DFT results

| Formula | Symmetry | System | Method | Remark | Result |
|---|---|---|---|---|---|
| HfZrSn | I4mm | on the lattice of HfNbSn | LDA | - | calculated band-gap energy 0.00 eV |
| Cs5AgCl4 | I4/mmm | +1.6% uniaxial strain along [001], other dimensions held | PET-MAD-S 1.6 (machine-learned potential) | without LO-TO splitting | highest phonon wavenumber at q = 0 (without LO–TO splitting) 131 cm^-1 |
| SrCaMgAsP | Cmc2₁, no. 36 | - | r²SCAN | - | average volume per atom 25.6 Å³ per atom |
| Cd₄LaY | F4̄3m, no. 216 | - | HSE03 | - | calculated band-gap energy 0.00 eV |
| Cd2HgZnSe3S | Pmm2 | +1.2% biaxial strain in the (001) plane | LDA | doubtful: the gap is so narrow that the bands may be crossed or inverted | calculated Eg (direct) 0.142 eV |
| BaIr₂Ni | R3̄m, no. 166 | - | MACE-MPA-0 (machine-learned potential) | - | bulk elastic modulus 90 GPa |
| Au₃AlRh₂S₆ | C2/m, no. 12 | - | LDA | - | average electron effective mass 0.51 m0 |
| In₄AlSb₃P₂ | Cm, no. 8 | biaxially strained by +1% in the (001) plane | r²SCAN | without LO-TO splitting | highest phonon wavenumber at q = 0 (without LO–TO splitting) 399 cm^-1 |
| ZrTa2Nb3 | P4/mmm | - | PBEsol | - | elastic tensor component C33 221.2 GPa; elastic tensor component C44 33.97 GPa; orientationally averaged unscreened plasma frequency 6.603 eV; ab-plane unscreened plasma frequency 7.166 eV; unscreened plasma frequency along c 5.301 eV; orientation-averaged ρλ product 5.329 10⁻¹⁶ Ω m² |
| Zr2Sn2PtS10 | P-3m1 | - | r²SCAN+rVV10 | - | average volume per atom 22.0 Å³ per atom |
| BaPt2Al2 | I4/mmm | - | optPBE-vdW | - | calculated band-gap energy 0.00 eV |
| Hf5TiS6 | P-62m | -1% biaxial strain in the (0001) plane | r²SCAN | - | electronic density of states near the Fermi level (within about 0.4 eV) 0.129 states/eV per atom; strain energy 2.949 meV atom⁻¹; direction-averaged in-plane stress σip (positive for tension) -2.858 GPa |